Compound	Space group	Theory	Ca 3d partial density of states at the Fermi level per eV per Ca atom	Pt 5d partial density of states at the Fermi level per eV per Pt atom	Si 3p partial density of states at the Fermi level per eV per Si atom
CaPt5Si2	Immm	r2SCAN meta-GGA	0.32	0.22	0.31